{"formula": "baddeleyite (zirconia)", "case": "N substitutional on O (N_{O}), charge +4, at a 3-fold site of O, C1 symmetry, atom: the defect's N, with 2 O and 2 Zr as neighbours", "xc": "r²SCAN", "Einstein wavenumber ν̃_E in the stiffest direction with the remaining atoms held fixed [cm⁻¹]": 914, "single-atom vibrational frequency along the axis of intermediate stiffness with all other atoms frozen [cm⁻¹]": 752, "lowest principal Einstein frequency of the atom with the rest of the lattice held fixed [cm⁻¹]": 305}
{"formula": "HfF4(100) slab", "case": "reaction Hf* + 4 F* + HCl(g) → Hf vacancy + HfF3Cl(g) + HF(g) at a top Hf atom (originally bonded to 6 F), 1.52 nm² cell", "xc": "ωB97M-V//r²SCAN+rVV10", "remark": "r2SCAN+rVV10 missed its lab check on which materials etch", "overall reaction energy per removed atom [eV]": 3.86}
{"formula": "CF2 adsorbed on amorphous SiO2 with 4.1 Si-CH3 per nm²", "case": "coverage 0.69 per nm², reacted: CHF2 (with H from the surface, on C)", "xc": "RPBE-D3//r²SCAN+rVV10", "remark": "not checked against measurements; one small patch, and a learned potential made the glass; other products may be lower", "reaction energy for chemisorption from the gas, with reaction at the surface (negative = exothermic) [eV]": -2.49}
{"formula": "amorphous In-Ga-Zn oxide (In:Ga:Zn = 1:3:2)", "case": "O atom (bonded to 1 In, 1 Ga and 2 Zn at 1.86 to 2.22 Å), defect-free, quenched sample 7", "xc": "r²SCAN with semicore states", "remark": "such values missed their lab check; a learned potential made the glass", "¹⁷O NMR quadrupolar coupling parameter C_Q [MHz]": -3.35}
{"formula": "Rh(CH2CHCH2)2 adsorbed on Si-terminated MnP-type RhSi(011) (axes b < a < c)", "xc": "r²SCAN+rVV10//rev-vdW-DF2", "remark": "the same calculation in rev-vdW-DF2 missed its lab check", "formation energy (reference species: Rh(s), CH4(g), H2(g)) [eV]": 5.14}
{"formula": "HF adsorption complex on clean Rh(111)", "case": "coverage 1.01 per nm², intact", "xc": "r²SCAN+rVV10", "substrate deformation energy E_def,sub [eV]": 0.01, "distortion energy of the adsorbate, E_dist,ads [eV]": 0.01, "interaction energy of the strained adsorbate and surface in the distortion/interaction analysis [eV]": -0.30, "Ec^nl contribution to E_ads [eV]": -0.10, "change in zero-point energy upon adsorption [eV]": 0.02, "highest normal-mode wavenumber of the adsorbate in the harmonic approximation [cm⁻¹]": 3718}
{"formula": "reaction Al(iPr-amd)(CH3)2* → Al(CH3)2* + iPr-amd* on Cu(111)", "case": "iPr-amd: N,N'-diisopropylacetamidinate", "xc": "optB88-vdW//rev-vdW-DF2", "remark": "the same calculation in rev-vdW-DF2 missed its lab check", "reaction barrier measured from the adsorbed reactant [eV]": 0.94, "apparent activation energy relative to the gas-phase reactant [eV]": -0.24}
{"formula": "hydroxylated monoclinic HfO2(-111), with 2.3 terminal OH and 2.3 bridging OH per nm²", "case": "band of the bend of CH bonded to two C (mixed with the C-C stretch of CH bonded to two C; the 5th highest in wavenumber of 9 such; one mode per cell) at the reacting site after the step OH* + aniline → NHPh* + H2O, 1.3 nm² cell", "xc": "rev-vdW-DF2", "remark": "not checked against measurements; the product may have lower forms", "out-of-plane IR intensity per cell [km/mol]": 0.0}
{"formula": "adsorbate-free Pt(111)", "case": "one impact of a neutral 6.8 eV Xe atom, incident at 45° from the normal, on a line that passes 1.09 Å from Pt at the top and 1.00 Å from Pt at the top, slab at 0 K", "xc": "r²SCAN molecular dynamics", "remark": "not checked against measurements; one trajectory, not a mean", "residual broken-bond count in the slab": 0.00}
{"formula": "Si(111), with one F on each top Si atom", "case": "etch step (*Si)3SiF + H2O(g) → (*Si)3Si(OH) + HF(g) (H2O replacing F), 1.15 nm² cell", "xc": "rev-vdW-DF2//r²SCAN+rVV10", "remark": "not checked against measurements", "binding energy of the reactant to the surface (negative if bound) [eV]": -0.22, "reaction energy from separated reactants to separated products [eV]": 0.24, "final-state energy relative to the separated reactants (products still adsorbed) [eV]": 0.02, "E_des of the gaseous product [eV]": 0.22}
{"formula": "bare wurtzite ZnO(10-10)", "case": "ligand transfer O* + CCl4 → O-CCl3* + Cl*, which hands Cl to a top Zn atom (originally bonded to 3 O), 1.34 nm² cell", "xc": "rev-vdW-DF2//r²SCAN+rVV10", "remark": "not checked against measurements", "energy barrier from the adsorbed state [eV]": 0.74, "transition state energy with respect to the separated reactants [eV]": 0.09, "overall activation barrier (maximum energy increase from any state to a subsequent one) [eV]": 0.74}
{"formula": "aqueous etch step in which H2O, aided by the F⁻ ion, breaks the Si-O bond of the SiO2 model cluster Si(OSiH3)F2-OSiH3", "case": "3 further explicit waters, etchant at 1 mol/L, associative path", "xc": "LC-ωPBE-D3(BJ)/SMD//B3LYP-D4", "remark": "this method missed its lab check; the change with temperature is unreliable", "log10 of the per-bond transition state theory rate in s⁻¹ at 80 °C in 1 M etchant": 4.1}
{"formula": "W (tungsten)", "sg": "Im-3m", "case": "free-standing 2.24 nm thick (110) film, 10 atomic layers", "xc": "RPBE on rescaled r²SCAN geometries", "remark": "this method missed its lab check on elements' work functions", "WF [eV]": 4.65}
{"formula": "AlEt3 adsorbed on bare Ti(0001)", "case": "coverage 0.84 per nm², intact", "xc": "rev-vdW-DF2", "remark": "the program warned about an electronic state; at best metastable, as a reacted form is lower in r2SCAN+rVV10", "closest bonding distance of adsorbate Al to surface Ti [angstrom]": 2.69}
{"formula": "SiCl* dissociation to Cl* and Si* on the Ru(0001) surface", "xc": "optB88-vdW//rev-vdW-DF2", "remark": "not checked against measurements", "reaction energy at infinite separation of the adsorbed species [eV]": -0.31}
{"formula": "low-density a-InGaZnO4 (ρ = 5.24 g/cm³)", "case": "O atom (bonded to 3 In; 3.61 Å from the defect) at interstitial H (charge -1; as a hydroxyl; nearest metals Zn at 2.4 Å, In at 2.7 Å, Zn at 2.8 Å, In at 2.9 Å and In at 2.9 Å)", "xc": "r²SCAN", "remark": "not checked against measurements; a learned potential made the glass; it may ionize in a larger cell; metals trap two of the electrons, and in HSE06 such forms are almost never as stable as charge +1; without the cell's charged background, about 0.2 eV higher per unit of positive charge; with the core hole its sign may differ", "O 1s XPS binding energy shift (initial-state approximation) referenced to the mean of all O sites in the defect-free film [eV]": -0.14, "initial-state O 1s core-level binding energy shift relative to the same atom in the defect-free structure [eV]": -0.36}
{"formula": "the gas-phase reaction Ru(C6H6) + Si(OH)4 → RuH(OSi(OH)3)(C6H6)", "case": "second reactant: a molecular model of a silanol, in a model with no Si-H; surface modeled: silica", "xc": "r²SCAN-D4//ωB97X-D3(BJ) (ωB97X-V for some structures)", "remark": "not checked against measurements; another of the model's groups binds in the highest saddle, which may lie too low", "activation enthalpy ΔH‡ at 298 K for the triplet pathway from isolated reactants [kJ mol⁻¹]": -13.5}
{"formula": "Ir (iridium)", "sg": "Fm-3m", "case": "free-standing 1 nm diameter [100] nanowire, 21 atoms per repeat", "xc": "r²SCAN", "remark": "this method missed its lab check on elements' work functions", "WF [eV]": 5.16}
{"formula": "V_N near the Si3N4/Si(111) interface", "case": "3.6 Å into the amorphous Si3N4 from interface 2, at a site bonded to 3 Si", "xc": "TASK", "remark": "one site in one model; shallow levels aren't counted; includes a wider rearrangement of the stack; its rebonding leaves an atom further out short of a bond", "defect charge stable across the Si bandgap [e]": 1}
{"formula": "gas-phase ion-pair formation e⁻ + ZnEt(NCO) → Zn(NCO)⁻ + C2H5⁺ + e⁻", "xc": "CCSD(T)//ωB97X-D3(BJ)", "remark": "not checked against measurements", "thermochemical threshold Eth(0 K) [eV]": 9.01}
{"formula": "Ca/O co-substituted wurtzite Al0.67Sc0.33N (2.08% of cation sites Ca, 2.08% of anion sites O)", "case": "stress-free, one quasi-random Al31Sc16CaN47O cell", "xc": "HSE06", "remark": "this method missed its lab check", "computed energy band gap (counting any defect levels) [eV]": 4.7}
{"formula": "pseudomorphic Co film on Mo(110)", "case": "1 monolayer", "xc": "r²SCAN+rVV10", "workfunction [eV]": 4.30, "shortest distance between the first layer and substrate Mo atoms [angstrom]": 2.51, "mean Bader charge per first-layer atom [e]": -0.15, "absolute Hirshfeld spin moment per atom of the top layer [Bohr magnetons]": 1.79, "first moment of the top layer's d-projected DOS relative to EF [eV]": -1.46}
{"formula": "a 3-layer stack of WSi2N4 in AbBcBbA CaAbAaC AcCbCcA stacking", "case": "sites lettered from the bottom, anions in capitals", "xc": "LDA", "remark": "not checked against measurements", "in-plane lattice constant held at the single-layer value [angstrom]": 2.885, "electrostatic potential jump from the vacuum below to the vacuum above [mV]": -139.6, "2D sheet polarization normal to the plane (positive toward the top) [pC/m]": -1.236}
{"formula": "the gas-phase dissociation CHFClI⁻ (in loosely held pieces) → CHFI + Cl⁻", "xc": "ωB97M-V//ωB97X-D3(BJ)", "remark": "not checked against measurements", "energy change on dissociation at 0 K [eV]": 1.20}